{"compound": "B-Ta2O5", "system": "substitutional rhenium on the tantalum site", "method": "r2SCAN", "distance from the Re atom to its nearest neighbour, O (charge -3) [Å]": 1.97, "displacement of the Re atom from the lattice site (charge -3) [Å]": 0.33}